Simulation summary

| compound | system | functional | remark | result |
|---|---|---|---|---|
| Hf(NEtMe)4 adsorbed on Ge(100)-(2×1), with one H on each dimer atom | coverage 0.39 × 10¹⁴ cm⁻², molecular state | RPBE-D3//r2SCAN+rVV10 | not checked against measurements | adsorbate binding energy Eb (more negative = stronger binding) -0.69 eV |
| SiF4 on an initially clean TiO2(101) surface, anatase polymorph | coverage 0.86 × 10¹⁴ cm⁻², molecular state | rev-vdW-DF2//r2SCAN+rVV10 | not checked against measurements; at best metastable, as a reacted form is lower in r2SCAN+rVV10 | adsorbate binding energy Eb (more negative = stronger binding) -0.48 eV |
| iPrOH adsorbed on Si(100)-(2×1), with one OH and one H on each dimer, and every OH on the same side of the row | coverage 0.85 × 10¹⁴ cm⁻², molecular state | RPBE-D3//r2SCAN+rVV10 | not checked against measurements | adsorbate binding energy Eb (more negative = stronger binding) -0.75 eV |
| trimethyl(pyrrolidino)silane adsorbed on bare β-Mo2N(001) | coverage 0.69 × 10¹⁴ cm⁻², molecular state | rev-vdW-DF2 | the same calculation in r2SCAN+rVV10 missed its lab check; the surface is metastable, as it has a lower form | adsorbate binding energy Eb (more negative = stronger binding) -1.39 eV |
| RuF3 adsorbed on Al-terminated RuAl(100) precovered with 5.6 CH3 per nm² | 1.07 nm² cell | optB88-vdW//rev-vdW-DF2 | the same calculation in rev-vdW-DF2 missed its lab check on clean surfaces; the layer rearranges into a higher form than its reference, and a lower one may exist | adsorption energy ΔE_ads (exothermic negative) -7.05 eV |
| Si2H6 adsorbed on Si-terminated CoSi2(111) precovered with 5.4 SiCl per nm² | 1.12 nm² cell | optB88-vdW//rev-vdW-DF2 | the same calculation in rev-vdW-DF2 missed its lab check on clean surfaces | adsorption energy ΔE_ads (exothermic negative) -0.63 eV; adsorption energy difference from the bare surface (positive if weaker) -0.20 eV |
| HCl/GaAs(110), clean surface | coverage 0.74 × 10¹⁴ cm⁻², molecular state | r2SCAN+rVV10 | this method missed its lab check; at best metastable, as a reacted form is lower in r2SCAN+rVV10 | adsorbate binding energy Eb (more negative = stronger binding) -0.33 eV |
| CF2 adsorbed on diamond(100)-(2×1), with one H on each dimer atom | coverage 0.99 per nm², intact | r2SCAN+rVV10 | not checked against measurements | adsorbate binding energy Eb (more negative = stronger binding) -0.19 eV |
| Si2Cl6 on hydroxylated monoclinic ZrO2(-111) with 4.5 bridging OH per nm² | coverage 0.75 × 10¹⁴ cm⁻², molecular state | rev-vdW-DF2//r2SCAN+rVV10 | not checked against measurements; partly dissociated, with a bond stretched by over 18%; a bond of the surface opens | adsorbate binding energy Eb (more negative = stronger binding) -2.12 eV |
| SiMe3(NHSiMe3) adsorbed on amorphous Al2O3 with 7.2 F per nm² | coverage 0.45 per nm², intact | RPBE-D3//r2SCAN+rVV10 | not checked against measurements; one small patch, and a learned potential made the glass; the surface is metastable, as it has a lower form; a bond of the surface opens | adsorbate binding energy Eb (more negative = stronger binding) -1.80 eV |
| O3* on Ir(111) at an acac precoverage of 1.9 nm⁻² | 1.61 nm² cell, acac: acetylacetonate | optB88-vdW//rev-vdW-DF2 | the same calculation in rev-vdW-DF2 missed its lab check on clean surfaces; an adsorbed state may be short-lived; it may split as it lands | adsorption energy ΔE_ads (exothermic negative) -2.98 eV |
| acetylacetone (enol) adsorbed on bare hexagonal La2O3(0001) | coverage 0.83 × 10¹⁴ cm⁻², molecular state | r2SCAN+rVV10 | at best metastable, as a reacted form is lower in r2SCAN+rVV10 | adsorbate binding energy Eb (more negative = stronger binding) -1.47 eV |
| SiClF3* on Si/Ti-terminated Ti5Si3(0001) | - | rev-vdW-DF2 | this method missed its lab check; the program warned about an electronic state; some starts fell apart, so it may be short-lived | adsorption energy ΔE_ads (exothermic negative) -1.85 eV; formation energy referenced to gas-phase HF, SiH4, HCl and H2 -6.49 eV |
| HCHO adsorbed on Si-terminated ZrSi2(021) (axes c < a < b) | - | optB88-vdW//rev-vdW-DF2 | the same calculation in rev-vdW-DF2 missed its lab check | adsorption energy ΔE_ads (exothermic negative) -1.92 eV; reaction energy to form it from the gases CH4, H2O and H2 0.34 eV |
| Si2Cl6 bound to the Si-terminated (210) face of HfSi (unit cell with b < c < a) | - | r2SCAN+rVV10//rev-vdW-DF2 | the same calculation in rev-vdW-DF2 missed its lab check; a pose with a barely broken bond is lower; some starts fell apart, so it may be short-lived | adsorption energy ΔE_ads (exothermic negative) -1.46 eV; reaction energy to form it from the gases HCl, SiH4 and H2 -6.37 eV |
| Hf(NMe2)4 adsorbed on a free monolayer of MoS2, with one top S in 16 missing | coverage 0.72 × 10¹⁴ cm⁻², molecular state | rev-vdW-DF2//r2SCAN+rVV10 | not checked against measurements; the gap nearly closes, so it's sensitive to the cell and method | adsorbate binding energy Eb (more negative = stronger binding) -0.79 eV |
| atomic H adsorbed on hydroxylated bixbyite Y2O3(111), with 3.1 bridging OH per nm² | 0.52 adsorbates per nm² | rev-vdW-DF2//r2SCAN+rVV10 | not checked against measurements | adsorbate binding energy Eb (more negative = stronger binding) -1.58 eV; adsorption energy with respect to 1/2 H2(g) 0.85 eV |
| adsorbed BH3 on Mo(110) with preadsorbed O at 8.0 atoms/nm² | surface cell area 1.12 nm² | r2SCAN+rVV10//rev-vdW-DF2 | the same calculation in rev-vdW-DF2 missed its lab check on clean surfaces; the layer rearranges into a higher form than its reference, and a lower one may exist | adsorption energy ΔE_ads (exothermic negative) -2.25 eV; adsorption energy difference from the bare surface (positive if weaker) 0.94 eV |
| NH3 adsorbed on amorphous HfO2 with 6.7 OH per nm² | coverage 0.84 per nm², intact | RPA+rSE@PBEsol//r2SCAN+rVV10 | not checked against measurements; one small patch, and a learned potential made the glass | adsorbate binding energy Eb (more negative = stronger binding) -1.06 eV |
| RuO4 adsorbed on α-cristobalite SiO2(101) with 4.9 single silanols per nm² | coverage 0.61 per nm², intact | RPBE-D3//r2SCAN+rVV10 | the same calculation in r2SCAN+rVV10 missed its lab check | adsorbate binding energy Eb (more negative = stronger binding) -0.40 eV |
| tricarbonyl(1,3-cyclohexadiene)ruthenium adsorbed on bare Ru(0001) | coverage 0.99 × 10¹⁴ cm⁻², molecular state | r2SCAN+rVV10 | this method missed its lab check; at best metastable, as a reacted form is lower in r2SCAN+rVV10 | adsorbate binding energy Eb (more negative = stronger binding) -4.23 eV |
| SiH2F2 on tetragonal WSi2(112) with Si termination | - | rev-vdW-DF2 | this method missed its lab check | adsorption energy ΔE_ads (exothermic negative) -0.25 eV; reaction energy to form it from the gases HF, SiH4 and H2 -2.72 eV |
| CH3F adsorbed on the clean Cu(111) surface | coverage 1.14 × 10¹⁴ cm⁻², molecular state | r2SCAN+rVV10 | this method missed its lab check | adsorbate binding energy Eb (more negative = stronger binding) -0.28 eV |
| RuO4 on fluorinated β-Ga2O3(010) (2.9 terminal F and 8.7 bridging F per nm²) | coverage 0.73 × 10¹⁴ cm⁻², molecular state | RPBE-D3//r2SCAN+rVV10 | not checked against measurements; the surface is metastable, as it has a lower form | adsorbate binding energy Eb (more negative = stronger binding) -0.69 eV |